Calculated properties

harmonic transition-state theory on r2SCAN+rVV10//rev-vdW-DF2 predicts that the transfer of one hydrogen atom from adsorbed Mo(NH)I to the Mo/N-terminated β-Mo2N(001) surface to leave adsorbed MoNI (remark: the same calculation in rev-vdW-DF2 missed its lab check on barriers; the program warned about an electronic state) has a log10 of the forward rate constant in s⁻¹ (200 °C) of 2.7, a log10 of the forward rate constant in s⁻¹ (300 °C) of 4.5, a log10 of the forward rate constant in s⁻¹ (400 °C) of 5.8 and a log10 of the backward rate constant in s⁻¹ (300 °C, per site at unit coverages) of 2.9.
harmonic transition-state theory on RPBE//rev-vdW-DF2 predicts that the reaction cyclo[CCHCHCHCH]* + O* → cyclo[CCCHCHCH]* + OH* on Rh(211) has a log10 of the forward rate constant in s⁻¹ (200 °C, per site at unit coverages) of -4.1, a log10 of the forward rate constant in s⁻¹ (300 °C, per site at unit coverages) of -1.1, a log10 of the forward rate constant in s⁻¹ (400 °C, per site at unit coverages) of 1.0 and a log10 of the backward rate constant in s⁻¹ (300 °C, per site at unit coverages) of 0.2.
harmonic transition-state theory on rev-vdW-DF2 gives cyclo[CCHCHCHCH]* + O* → cyclo[CCCHCHCH]* + OH* on Ru(10-11) (remark: this method missed its lab check on barriers) a log10 of the forward rate constant in s⁻¹ (200 °C, per site at unit coverages) of -2.0, a log10 of the forward rate constant in s⁻¹ (300 °C, per site at unit coverages) of 0.6, a log10 of the forward rate constant in s⁻¹ (400 °C, per site at unit coverages) of 2.5 and a log10 of the backward rate constant in s⁻¹ (300 °C, per site at unit coverages) of 4.6.
harmonic transition-state theory on r2SCAN+rVV10//rev-vdW-DF2 gives Si(CH3)(OH)(a) → SiCH3(a) + OH(a) on the molybdenum (110) surface (remark: the same calculation in rev-vdW-DF2 missed its lab check on barriers) a log10 of the forward rate constant in s⁻¹ (200 °C) of 10.4, a log10 of the forward rate constant in s⁻¹ (300 °C) of 10.9, a log10 of the forward rate constant in s⁻¹ (400 °C) of 11.2 and a log10 of the backward rate constant in s⁻¹ (300 °C, per site at unit coverages) of 3.4.
harmonic transition-state theory on optB88-vdW//rev-vdW-DF2 gives the dissociation of adsorbed CHCHC into adsorbed CCHC and H on Si/Ti-terminated C54 TiSi2(131) (a < b < c setting) (remark: the same calculation in rev-vdW-DF2 missed its lab check on barriers) a log10 of the forward rate constant in s⁻¹ (200 °C) of 4.0, a log10 of the forward rate constant in s⁻¹ (300 °C) of 5.6, a log10 of the forward rate constant in s⁻¹ (400 °C) of 6.7 and a log10 of the backward rate constant in s⁻¹ (300 °C, per site at unit coverages) of 7.2.
harmonic transition-state theory on r2SCAN+rVV10//rev-vdW-DF2 gives Ir(CH2CHCH2)(CO)2(a) → Ir(CH2CHCH2)(CO)(a) + CO(a) on the iridium (211) surface (remark: the same calculation in rev-vdW-DF2 missed its lab check on barriers) a log10 of the forward rate constant in s⁻¹ (200 °C) of 12.4, a log10 of the forward rate constant in s⁻¹ (300 °C) of 12.5, a log10 of the forward rate constant in s⁻¹ (400 °C) of 12.5 and a log10 of the backward rate constant in s⁻¹ (300 °C, per site at unit coverages) of 5.4.
harmonic transition-state theory on rev-vdW-DF2 gives Co(C2H5)Cl* → Co(C2H4)Cl* + H* on Co(0001) (remark: this method missed its lab check on barriers) a log10 of the forward rate constant in s⁻¹ (200 °C) of 7.0, a log10 of the forward rate constant in s⁻¹ (300 °C) of 7.9, a log10 of the forward rate constant in s⁻¹ (400 °C) of 8.6 and a log10 of the backward rate constant in s⁻¹ (300 °C, per site at unit coverages) of 3.8.
harmonic transition-state theory on rev-vdW-DF2 gives release of N,N'-dimethylacetamidinate from adsorbed Al(Me-amd)Cl2 as Me-amd*, leaving AlCl2*, on Al/Ir-terminated IrAl(110) (Me-amd: N,N'-dimethylacetamidinate) (remark: this method missed its lab check on barriers) a log10 of the forward rate constant in s⁻¹ (200 °C) of 11.7, a log10 of the forward rate constant in s⁻¹ (300 °C) of 11.9, a log10 of the forward rate constant in s⁻¹ (400 °C) of 12.1 and a log10 of the reaction probability per collision from the gas (300 °C) of 0.0.
harmonic transition-state theory on r2SCAN+rVV10//rev-vdW-DF2 predicts that NH + O → OH + N (all species adsorbed on Ni-terminated δ-Ni2Si(100), indexed with b < a < c) (remark: the same calculation in rev-vdW-DF2 missed its lab check on barriers) has a log10 of the forward rate constant in s⁻¹ (200 °C, per site at unit coverages) of 5.9, a log10 of the forward rate constant in s⁻¹ (300 °C, per site at unit coverages) of 7.1, a log10 of the forward rate constant in s⁻¹ (400 °C, per site at unit coverages) of 8.0 and a log10 of the backward rate constant in s⁻¹ (300 °C, per site at unit coverages) of 10.3.
harmonic transition-state theory on RPBE//rev-vdW-DF2 gives the decomposition of CHOH* to CH* + OH* on the Si-terminated (10-11) facet of hexagonal-phase MoSi2 a log10 of the forward rate constant in s⁻¹ (200 °C) of 6.9, a log10 of the forward rate constant in s⁻¹ (300 °C) of 7.9, a log10 of the forward rate constant in s⁻¹ (400 °C) of 8.6 and a log10 of the backward rate constant in s⁻¹ (300 °C, per site at unit coverages) of -2.6.
harmonic transition-state theory on optB88-vdW//rev-vdW-DF2 gives the reaction CH2CH* → C2H2* + H* on Al/Ni-terminated NiAl(110) (remark: the same calculation in rev-vdW-DF2 missed its lab check on barriers) a log10 of the forward rate constant in s⁻¹ (200 °C) of 7.6, a log10 of the forward rate constant in s⁻¹ (300 °C) of 8.5, a log10 of the forward rate constant in s⁻¹ (400 °C) of 9.2 and a log10 of the backward rate constant in s⁻¹ (300 °C, per site at unit coverages) of 5.4.
harmonic transition-state theory on optB88-vdW//rev-vdW-DF2 predicts that the step Al(CH3)* + H* ⟶ CH4* + Al* on the mixed Al/Co-terminated CoAl(110) slab (remark: the same calculation in rev-vdW-DF2 missed its lab check on barriers; a lower path, on which other bonds change too, may exist) has a log10 of the forward rate constant in s⁻¹ (200 °C, per site at unit coverages) of -9.8, a log10 of the forward rate constant in s⁻¹ (300 °C, per site at unit coverages) of -6.0, a log10 of the forward rate constant in s⁻¹ (400 °C, per site at unit coverages) of -3.2 and a log10 of the backward rate constant in s⁻¹ (300 °C, per site at unit coverages) of 1.6.
harmonic transition-state theory on RPBE//rev-vdW-DF2 gives CHCHCCHCH* → CHCHCCHC* + H* on Ni(111) a log10 of the forward rate constant in s⁻¹ (200 °C) of 5.7, a log10 of the forward rate constant in s⁻¹ (300 °C) of 7.0, a log10 of the forward rate constant in s⁻¹ (400 °C) of 7.9 and a log10 of the backward rate constant in s⁻¹ (300 °C, per site at unit coverages) of 7.9.
harmonic transition-state theory on rev-vdW-DF2 gives the reaction CHOH* → HCO* + H* on Si-terminated NbSi2(10-12) (remark: this method missed its lab check on barriers; the surface itself rearranges) a log10 of the forward rate constant in s⁻¹ (200 °C) of 9.7, a log10 of the forward rate constant in s⁻¹ (300 °C) of 10.3, a log10 of the forward rate constant in s⁻¹ (400 °C) of 10.8 and a log10 of the backward rate constant in s⁻¹ (300 °C, per site at unit coverages) of 3.2.
harmonic transition-state theory on r2SCAN+rVV10//rev-vdW-DF2 predicts that the reaction I2* → 2 I* on Si-terminated TaSi2(10-12) (remark: the same calculation in rev-vdW-DF2 missed its lab check on barriers; the saddle is mainly another motion than the bond's breaking) has a log10 of the forward rate constant in s⁻¹ (200 °C) of 11.5, a log10 of the forward rate constant in s⁻¹ (300 °C) of 11.6, a log10 of the forward rate constant in s⁻¹ (400 °C) of 11.7 and a log10 of the reaction probability per collision from the gas (300 °C) of 0.0.
harmonic transition-state theory on optB88-vdW//rev-vdW-DF2 gives the reaction CH3N(CH)CH3* → N(CH3)2* + CH* on Al-terminated Al3Ti(110) (remark: the same calculation in rev-vdW-DF2 missed its lab check on barriers) a log10 of the forward rate constant in s⁻¹ (200 °C) of 8.4, a log10 of the forward rate constant in s⁻¹ (300 °C) of 9.3, a log10 of the forward rate constant in s⁻¹ (400 °C) of 9.9 and a log10 of the backward rate constant in s⁻¹ (300 °C, per site at unit coverages) of 1.0.